Computed values

## Al₄Se₃S (P3m1)
r2SCAN+D3(BJ) results
electron effective mass: 0.66 m0

## Ga₂Y₂Sc₃N₇ (R3m)
GGA-PBEsol results
electron effective mass: 0.33 m0

## C₇H₃ClN₂O₂ (P1̄), (001) in-plane biaxial strain of +1.5%
rVV10 results
remark: doubtful
electron effective mass: 7.01 m0

## PdBaS₂ (Cmcm), -3% biaxial strain in (001), no Poisson relaxation
optB88-vdW results
remark: doubtful: the gap is so narrow that the bands may be inverted
electron effective mass: 0.49 m0

## K₂CAs₂ (C2/m)
optB86b-vdW results
electron effective mass: 1.19 m0

## Al₂AsSb (Aem2)
r2SCAN meta-GGA results
remark: doubtful
electron effective mass: 0.32 m0

## C18H4F4N4S4 (P-1)
r2SCAN+D3(BJ) results
remark: doubtful
electron effective mass: 2.33 m0

## C₄HN₅ (P2₁/c), (010) in-plane biaxial strain of +1.6%
r2SCAN+rVV10 results
electron effective mass: 2.67 m0

## CdSn2ZnO4 (Imm2)
AK13 results
electron effective mass: 1.58 m0

## TiMgN₂ (P3m1)
HSE06 hybrid DFT results
remark: doubtful
electron effective mass: 1.09 m0

## Zn₄S₂SeTe (P3m1), uniaxial [0001] strain of -2%
GLLB-SC results
electron effective mass: 0.17 m0

## C2H6N10O2 (P-1)
r2SCAN+D4 results
remark: doubtful
electron effective mass: 4.90 m0

## CO₂ (C2/m)
HSE06 hybrid DFT results
electron effective mass: 1.13 m0

## W₃Se₂Te₄ (P3m1), uniaxial [11̄00] strain of -0.8%
SCAN results
electron effective mass: 0.40 m0

## vacancy-ordered double perovskite Rb₂SeBr₆, uniaxial [111] strain of +1.2%
LAK results
remark: doubtful
electron effective mass: 0.42 m0

## Sn₃Ge₃Se₂Te₄ (Cm)
rev-vdW-DF2 results
remark: doubtful
electron effective mass: 0.26 m0

## B₆NP₅ (Pmm2), (001) in-plane biaxial strain of -3%
DFT-LDA results
electron effective mass: 0.37 m0

## TaI3Br (C2/m)
TASK results
electron effective mass: 1.48 m0

## In₂NaAgSe₄ (I4̄2m)
r2SCAN meta-GGA results
electron effective mass: 0.14 m0

## Ta₂ScLuO₈ (P2), (100) in-plane biaxial strain of +1.5%
GGA-PBEsol results
electron effective mass: 1.74 m0

## Al₃In₃As₄P₂ (Cm), at 0.5 gigapascals
GGA-PBEsol results
electron effective mass: 0.10 m0

## Au₂ScLuBa₂Te₆ (C2/m)
r2SCAN meta-GGA results
electron effective mass: 0.55 m0

## cubic CaSiO₃ perovskite (Pm3̄m)
r2SCAN meta-GGA results
electron effective mass: 0.38 m0

## vacancy-ordered double perovskite PtCs₂Cl₆ (Fm3̄m), uniaxial [110] strain of +1.6%
GLLB-SC results
remark: doubtful
electron effective mass: 1.03 m0

## AlGaBP₃ (Imm2), lattice parameters set to InAlBP₃ values
EV93 results
remark: doubtful
electron effective mass: 0.35 m0

## Ag₂BaGeS₃Se (P2₁)
GGA-PBEsol results
electron effective mass: 0.32 m0

## AlGa₇Se₈ (P3m1)
rVV10 results
electron effective mass: 0.08 m0

## CdLi₂SiS₂Se₂ (C2)
mTASK results
electron effective mass: 0.30 m0

## Ga₂Si₂S₇ (C2/m)
SCAN results
electron effective mass: 0.73 m0

## GaAl₄NP₄ (Imm2), uniaxial [001] strain of -2%
r2SCAN meta-GGA results
electron effective mass: 0.25 m0

## Pb3MgS4 (P4/mmm), +3% biaxial strain in the (001) plane, other dimensions held
SCAN results
electron effective mass: 0.18 m0

## C₆H₁₀S₆ (C2), at 6 gigapascals
rVV10 results
electron effective mass: 1.44 m0